{"formula": "one W atom filling a single Si vacancy in the top atomic layer of the Si-terminated (10-12) facet of TaSi2", "xc": "BEEF-vdW on rescaled rev-vdW-DF2 geometries", "remark": "the same calculation in rev-vdW-DF2 missed its lab check on pure metals", "substitution energy (W taken from solid W, Si returned to solid Si) [eV]": 2.99, "segregation energy (from the like site 4.2 Å deep, negative if this site is favored) [eV]": 0.64}